Computed values

Within r2SCAN+U, CoPaF6 (R-3) is found to have a ΔE to VB top of opposite spin of 2.85 eV.
RaYbF5 (C2/c) was studied in r²SCAN, where its ΔE to VB top of opposite spin equals 0.99 eV.
Within r²SCAN, Na2(HF2)F2 (P2/m) is found to have a ΔE to VB top of opposite spin of 0.26 eV.
Ba3CeU2O9 (P3m1) was studied in r2SCAN+U, where its ΔE to VB top of opposite spin equals 0.46 eV.
Within r²SCAN, Li4CaCu3F12 (Im-3) is found to have a ΔE to VB top of opposite spin of 0.21 eV.